First-principles data

Li2DyErSe4 (space group R-3m) by r²SCAN+rVV10 => mean atomic volume 22.5 Å3/atom
tetragonal Bi₂IrRhTi₂ (space group #122) by r²SCAN+D4 => calculated energy band gap 0.98 eV